First-principles data

CaZn2In (space group Fm-3m)
functional: optB88-vdW
remark: doubtful
average electron speed at the Fermi level: 10.49 10⁵ m/s

ScIn2Al (space group P4/mmm), on the lattice of YIn2Al
functional: optB88-vdW
remark: doubtful
average electron speed at the Fermi level: 5.741 10⁵ m/s

CaMgAg (space group I4mm)
functional: DFT-PBEsol
average electron speed at the Fermi level: 5.540 10⁵ m/s
Hill shear modulus: 20.43 GPa
Young's modulus E in the Hill approximation: 52.52 GPa
elastic stiffness constant C11: 61.21 GPa
elastic stiffness constant C12: 33.57 GPa
elastic stiffness constant C13: 32.85 GPa

LaScCu2 (space group Fm-3m)
functional: vdW-DF3-opt1
remark: doubtful
average electron speed at the Fermi level: 2.963 10⁵ m/s

AuPd (space group Pmmn)
functional: DFT (r2SCAN)
remark: doubtful
average electron speed at the Fermi level: 3.648 10⁵ m/s

Li3Te (space group Pm-3m)
functional: DFT (r2SCAN)
remark: doubtful
average electron speed at the Fermi level: 7.964 10⁵ m/s

ordered W0.5Mo0.5Al (space group Pm), using the WMoNi2 cell parameters
functional: DFT (r2SCAN)
remark: doubtful
average electron speed at the Fermi level: 5.520 10⁵ m/s

CrB-type ZrSi, +1% equibiaxial strain in (010)
functional: DFT-PBEsol
remark: doubtful
average electron speed at the Fermi level: 4.569 10⁵ m/s

HfGe (space group Cmcm)
functional: MS-B86bl
remark: doubtful
average electron speed at the Fermi level: 4.573 10⁵ m/s

NiAs-type PdTe, uniaxial ε_[1-100] = +2.4%, ε_⊥ = 0
functional: hybrid DFT (HSE06)
remark: doubtful
average electron speed at the Fermi level: 6.767 10⁵ m/s

L12 Pt3Ag (space group Pm-3m), +0.8% equibiaxial strain in (001)
functional: SCAN
average electron speed at the Fermi level: 4.248 10⁵ m/s

Au2TiAl (space group P4/mmm)
functional: optB88-vdW
remark: doubtful
average electron speed at the Fermi level: 5.018 10⁵ m/s

ordered Ba0.75Sr0.25 (space group P-6m2)
functional: DFT-PBEsol
remark: doubtful
average electron speed at the Fermi level: 1.980 10⁵ m/s

ZrS (space group P4/nmm), +1.6% equibiaxial strain in (110)
functional: rev-vdW-DF2
remark: doubtful
average electron speed at the Fermi level: 4.585 10⁵ m/s

Cu3Au-type Pt3Ti
functional: DFT (r2SCAN)
average electron speed at the Fermi level: 2.656 10⁵ m/s

Sc2AuIn (space group P4/mmm), at 1 GPa
functional: DFT (LDA)
remark: doubtful
average electron speed at the Fermi level: 3.225 10⁵ m/s